Computed values

Cu_i in monoclinic HfO2 in P21/c was studied in r2SCAN with HSE06 band edges (remark: a lower state may be missing; a further charge may be stable), where its highest stable charge q equals 3 e and its minimum stable charge state equals -1 e.
The reaction Ru(tmm)(CO)3 → Ru(tmm)(CO)2* + CO* (Ru(tmm)(CO)3 = tricarbonyl(trimethylenemethane)ruthenium) at a full inhibitor layer of benzenethiol (bound by PhSH → C6H5* + S* + ½ H2; 1.9 per nm²), less one molecule per cell, on clean (0001) facet of Ru (1.57 nm² surface unit cell, gas-phase pressure of 10 Pa) was studied in transition-state theory on optB88-vdW//r2SCAN+rVV10 (remark: not checked against measurements; from a constrained structure, not a true saddle; the product can fall back, so it assumes a further step that takes 1 s; with estimated vibrations), where its log10 of the net turnover frequency in s⁻¹ at 150 °C, neglecting competing reactions equals 2.8, its log10 of the net turnover frequency in s⁻¹ at 250 °C, neglecting competing reactions equals 2.3 and its log10 of the net turnover frequency in s⁻¹ at 350 °C, neglecting competing reactions equals 1.9.
wurtzite Al0.75Sc0.25N with Ca on 4.17% of the cation sites and Si on 4.17% of the cation sites (stress-free, one quasi-random Al32Sc12Si2Ca2N48 cell, single domain) was studied in HSE06 (remark: not checked against measurements), where its elastic modulus C11 equals 312 GPa, its elastic modulus C12 equals 146 GPa, its elastic modulus C13 equals 126 GPa, its elastic modulus C33 equals 243 GPa and its elastic modulus C44 equals 101 GPa.
wurtzite AlN with Y on 16.7% of the cation sites ((0001) film at -3% biaxial strain, one quasi-random Al40Y8N48 cell) was studied in PBEsol (remark: not checked against measurements), where its basal-plane static dielectric constant at fixed strain equals 9.51 and its ε_zz (static, z ∥ c) at constant strain equals 11.19.
Within ωB97X-D3(BJ), the gas-phase abstraction Ni(dmap)2 + OH → Ni(CH3N(CH3)CH2C(CH3)O)(dmap) + H2O (dmap: 1-dimethylamino-2-propoxide) is found to have a first reactant's reacting C–H bond length of 1.12 Å, a MBO(C–H) for the reacting bond in the first reactant of 0.91, a Ni partial charge in the first reactant (Hirshfeld scheme) of 0.17 e and a q_Hirshfeld(C) at the reaction site in the first reactant of 0.00 e.
Within HSE06, Pt on Si's site in diamond cubic Si in Fd-3m (charge -1, spin 1/2, about C1 symmetry, nucleus: Si with 1 Pt at 2.32 Å and 3 Si at 2.34 to 2.40 Å, 2.32 Å from the atom with the most spin) (remark: not the lowest state that a search found; the ground state is unsure) is found to have a Voronoi spin population of the atom of 0.122 electrons, a s-orbital spin population in the atom's PAW sphere of 0.008 electrons, an integrated p spin density inside the atomic PAW sphere of 0.037 electrons and a d-orbital spin population in the atom's PAW sphere of 0.003 electrons.
Within r2SCAN-D4//ωB97X-D3(BJ), HfF2(OH) → HfF(OH) + F (gas phase) (remark: not checked against measurements) is found to have a bond dissociation energy (BDE) at 0 K of 6.95 eV.
an isolated pair of neutral B and I atoms (lowest electronic state found, spin-unrestricted) was studied in scalar-relativistic Hartree-Fock (remark: unlike r2SCAN's), where its 2M_S at R = 0.45 Å equals 0.00, its 2M_S at R = 0.5 Å equals 0.00 and its 2M_S at R = 1.1 Å equals 2.